DFT results

At the r²SCAN level, tetragonal Ru5Ta4Zn [P4/mmm, no. 123] shows a net spin moment (with spin-orbit coupling) of 0.97 μB per formula unit.

At the r²SCAN level, monoclinic BNa3O8P2 [C2/c, no. 15] shows an energy of formation of -2.47 eV per atom.

At the r2SCAN+rVV10 level, monoclinic Cs2S3Sn [C2/m, no. 12] shows an elastic constant (C46) of -1.0 GPa.

At the r²SCAN level, BaSrHfO4 [I4mm] shows a nearest neighbours (Hf–O) of 2.07 Å, a nearest neighbours (Ba–O) of 2.51 Å and a nearest neighbours (Sr–O) of 2.54 Å.

At the r²SCAN level, LaCu2GaSi [I4mm] shows an energy of formation of -0.56 eV per atom.

According to r²SCAN, tetragonal Al4CaRuSi2 [P4/mmm, no. 123] has a unscreened plasma energy of free electrons of 3.87 eV, a least unscreened plasma energy over polarisations of 3.81 eV, a lowest plasmon of 16.19 eV, a sunlight absorbed by an opaque piece of 47 %, a daylight through a 10 nm film of 25 % and a width of hyperbolic range of 0.00 eV.

At the r2SCAN+U level, monoclinic NiO6PuSr2 [P2_1/c, no. 14] shows a nearest neighbours (Ni–O) of 2.06 Å, a nearest neighbours (Pu–O) of 2.06 Å and a nearest neighbours (Sr–O) of 2.54 Å.

According to r2SCAN+rVV10, CsTl2CaCl5 [Immm] has an electron density of states mass of 2.9 m_e, an effective density of conduction states at 300 K of 1.2e+20 per cm³, a distance to the next conduction band of 0.18 eV, a hole mass of 0.96 m_e, a hole density of states mass of 1.3 m_e and an effective density of valence states at 300 K of 3.9e+19 per cm³.

At the r2SCAN+rVV10 level, monoclinic Ce2Cs3S6Sc [C2/m, no. 12] shows a volume of 29.5 Å³ per atom.

At the HSE06 level, tetragonal InMgO4Rh [P4_122, no. 91] shows a calculated band gap of 3.28 eV.

According to r2SCAN+rVV10, tetragonal AgAlCd2Te4 [I-42m, no. 121] has an electron mass (in the ab plane) of 0.13 m_e and an electron mass (along c) of 0.13 m_e.

According to r2SCAN+rVV10, KEuPSe4 [Pnma] has an energy of formation of -1.15 eV per atom.

According to r²SCAN, hexagonal In3Zn2 [P6_3/mmc, no. 194] has a width of hyperbolic range of 0.00 eV and a mean interband ε2 from 800 to 2500 nm of 82.

At the r²SCAN level, tetragonal Al4Co3Fe [P4/mmm, no. 123] shows an interband ε2 (0.5 eV) of 31, an interband ε2 (0.75 eV) of 30, an interband ε2 (1 eV) of 31, an interband ε2 (1.25 eV) of 25, an interband ε2 (1.5 eV) of 23 and an interband ε2 (2 eV) of 20.

At the r²SCAN level, monoclinic BiIn16Sn12 [Cm, no. 8] shows a nearest neighbours (In–Sn) of 2.98 Å, a nearest neighbours (Sn–Sn) of 2.98 Å, a nearest neighbours (In–In) of 3.04 Å and a nearest neighbours (Sn–Bi) of 3.06 Å.

According to r²SCAN, the 119Sn Mössbauer parameters of hexagonal B2Nb4PSn [P-6m2, no. 187] has an isomer shift against CaSnO3 or SnO2 (Sn) of 1.95 mm/s, a quadrupole splitting (Sn) of 2.30 mm/s, a field gradient Vzz (Sn) of -27.8 ×10²¹ V/m² and a field gradient's asymmetry (Sn) of 0.00.

At the r²SCAN level, tetragonal Mg2N4WZn [I-42m, no. 121] shows an elastic constant (C11) of 196 GPa, an elastic constant (C12) of 112 GPa, an elastic constant (C13) of 113 GPa, an elastic constant (C33) of 207 GPa, an elastic constant (C44) of 86.0 GPa and an elastic constant (C66) of 91.0 GPa.

At the r²SCAN level, monoclinic BiInSn4 [C2/m, no. 12] shows a states at the Fermi level per eV per atom of its element (In 5s) of 0.12, a states at the Fermi level per eV per atom of its element (In 5p) of 0.29, a states at the Fermi level per eV per atom of its element (Sn 5s) of 0.077, a states at the Fermi level per eV per atom of its element (Sn 5p) of 0.39, a states at the Fermi level per eV per atom of its element (Bi 6s) of 0.036 and a states at the Fermi level per eV per atom of its element (Bi 6p) of 0.55.

At the HSE06 level, triclinic C9H7N3 [P-1, no. 2] shows a calculated least direct gap of 2.87 eV and a calculated band gap with spin-orbit coupling of 2.62 eV.

According to r2SCAN+rVV10, orthorhombic CoSb2Y5 [Pnma, no. 62] has a largest spin moment within a sphere of 1.08 μB and a best other order less best altermagnet of -23 meV per magnetic atom.

At the r2SCAN+rVV10 level, triclinic BrClNpSe2 [P-1, no. 2] shows a mean Bader charge (Np) of 2.00 e, a mean Bader charge (Se) of -0.36 e, a mean Bader charge (Br) of -0.61 e and a mean Bader charge (Cl) of -0.67 e.

At the r²SCAN level, orthorhombic Au4Pt3Sr2 [Fmmm, no. 69] shows a mean Bader charge (Sr) of 1.43 e, a mean Bader charge (Pt) of -0.44 e and a mean Bader charge (Au) of -0.38 e.

According to r²SCAN, cubic CoCuHfSn [F-43m, no. 216] has a mean Bader charge (Hf) of 1.44 e, a mean Bader charge (Co) of -0.86 e, a mean Bader charge (Cu) of -0.42 e and a mean Bader charge (Sn) of -0.16 e.

At the r²SCAN level, monoclinic As2Pd7Se2 [C2/m, no. 12] shows an interband ε2 (3 eV) of 11 and an interband ε2 (5 eV) of 6.6.